Calculations on C on O's site with added H near the interface of amorphous SiO2 on β-Ga2O3(-201) (3.2 Å on the β-Ga$_2$O$_3$ side of interface 1) with TASK (remark: one site in one model; shallow levels aren't counted; the passivant doesn't stay bonded at the defect; includes a wider rearrangement of the stack; its depth differs with its charge) yield a lowest-formation-energy charge state, E$_F$ at VBM of β-Ga$_2$O$_3$ of 7 e and a favoured charge state q at E$_F$ = E$_{CBM}$ of β-Ga$_2$O$_3$ of -1 e.